Computed values

According to HSE06-D3(BJ)//r²SCAN+rVV10, the reaction Si3H8(g) → Si3H7* + H* (dissociative adsorption) at the two atoms of one dimer (bare Si and bare Si) on otherwise Cl-passivated Si(001)-(2 × 1) surface (2.36 nm² cell) (remark: not checked against measurements) has an E_ads before reaction (negative = bound) of -0.90 eV and a ΔE_rxn (separated reactants → product) of -2.66 eV.

According to HSE06-D3(BJ)//r²SCAN+rVV10, the etch step (*N)HfF3 + HCl(g) → *NH + HfClF3(g) (HCl breaking the last Hf-N back bond; once the site has reacted with 2 HF; Hf in place of the reacting Si atom; the site also has a dative bond to *NH2) on β-Si3N4(0001) with a NH2 coverage of 6.0 nm⁻² and a NH coverage of 6.0 nm⁻² (1.50 nm² cell) (remark: not checked against measurements; a proton is already shared or passed in the adsorbed state) has a reactant adsorption energy before reaction (negative means binding) of -1.13 eV.

At the RPBE//r²SCAN+rVV10 level, the reaction Zr-O-H* + Sn(NMe2)4 → Zr-O-Sn(NMe2)3* + HNMe2 (next cycle's ligand exchange; following O-H* + ZrCl4 → O-ZrCl3* + HCl and then O-ZrCl3* + H2O → O-ZrCl2(OH)* + HCl and then O-ZrCl2(OH)* + H2O → O-ZrCl(OH)2* + HCl and then O-ZrCl(OH)2* + H2O → O-Zr(OH)3* + HCl; the grafted Zr is bonded to one O and one OH of the surface) on SiO2(101) (α-cristobalite, 4.9 single silanols/nm²) (1.63 nm² cell) (remark: not checked against measurements) shows an E_ads before reaction (negative = bound) of 0.06 eV, an E(separated products) − E(separated reactants) of 0.01 eV, a ΔE from infinitely separated reactants to infinitely separated products for the best of the sites tested of -0.50 eV, an energy change on going from infinitely separated reactants to surface-bound products, before any desorb of -0.25 eV and an energy of desorption of the volatile reaction product of 0.26 eV.

At the rev-vdW-DF2//r²SCAN+rVV10 level, the etch step (*Ge)2(*GeH)Ge(NH2) + H2O(g) → (*Ge)2Ge(NH2)(OH) + *GeH2 (H2O breaking the Ge-Ge dimer bond) on H-Ge(100) surface (2×1, 1 H on each dimer atom) (1.28 nm² cell) (remark: not checked against measurements) shows an E_ads of the reactant (negative if bound) of -0.41 eV and a reaction energy ΔE_r (product relative to isolated reactants) of -0.04 eV.

According to RPBE//r²SCAN+rVV10, the ligand transfer Cl* + CH3COOH → CH3COO* + HCl, which hands CH3COO to a top Mg atom (originally bonded to 5 Cl) on MgCl2(10-14) surface (1.56 nm² cell) (remark: not checked against measurements) has a reactant adsorption energy before reaction (negative means binding) of -0.58 eV, an E_rxn, isolated reactants to isolated products of 0.15 eV, an E(adsorbed products) − E(separated reactants) of 0.31 eV, an energy to desorb the gaseous product of -0.17 eV and an E_rxn for the most stable form of the surface found, isolated reactants to isolated products of 0.28 eV.

At the HSE06-D3(BJ)//r²SCAN+rVV10 level, the ligand transfer F* + Hhfac → hfac* + HF, which hands hfac to a top Al atom (originally bonded to 4 F and 2 O) on a-AlOF (1.39 nm² cell) (remark: not checked against measurements; one site of one small amorphous model; the starting site has a lower form) shows a reactant adsorption energy before reaction (negative means binding) of -1.31 eV and an E_rxn, isolated reactants to isolated products of -0.02 eV.

At the r²SCAN+rVV10 level, the reaction N-H* + WF6 → N-WF5* + HF (first ligand exchange) on GaN(10-10), with one NH2 on each top Ga and one H on each top N (0.99 nm² cell) (remark: not checked against measurements; includes a rearrangement of the surface; other bonds change too) shows an E_ads before reaction (negative = bound) of -1.61 eV.

At the RPBE//r²SCAN+rVV10 level, the reaction InMe3 → InMe2* + Me* (dissociative adsorption) on bare InP film surface, (110) orientation (1.47 nm² cell) (remark: not checked against measurements) shows a reactant adsorption energy (negative if bound) of -0.11 eV, a ΔE_rxn from the separated reactants to the product of -0.45 eV and a ΔE_rxn from the separated reactants to the product, at the most favourable site found of -0.51 eV.

At the rev-vdW-DF2//r²SCAN+rVV10 level, the reaction O-H* + GeCl4 → O-GeCl3* + HCl (first ligand exchange) on hydroxylated α-Al2O3 (0001) with a bridging OH density of 15.3 nm⁻² (1.37 nm² cell) (remark: not checked against measurements) shows an E_ads before reaction (negative = bound) of -0.45 eV, an E(separated products) − E(separated reactants) of 0.16 eV and a ΔE from infinitely separated reactants to infinitely separated products for the best of the sites tested of -0.19 eV.

According to r²SCAN+rVV10, the reaction CBr4(g) → CBr3* + Br* (dissociative adsorption; CBr3 goes to the Al atom and Br to the N atom) at two bonded surface atoms (bare Al and bare N) on bare (10-10) face of AlN (1.23 nm² cell) (remark: not checked against measurements) has an E_ads before reaction (negative = bound) of -1.31 eV.

At the HSE06-D3(BJ)//r²SCAN+rVV10 level, the reaction PH3(g) + Cl* → PH2* + HCl(g) (exchange with a surface group; the molecule's H atom bonds to the surface group's Cl atom, and the rest of the molecule stays on the surface) at a surface Ga atom on otherwise bare GaAs(110) (a neighbouring As bears H, 1.35 nm² cell) (remark: not checked against measurements) shows a reactant adsorption energy (negative if bound) of -1.20 eV, an energy of reaction between isolated reactants and isolated products of 0.94 eV, a reaction energy excluding product desorption (separated reactants to adsorbed products) of 0.51 eV and a desorption energy of the volatile product of 0.42 eV.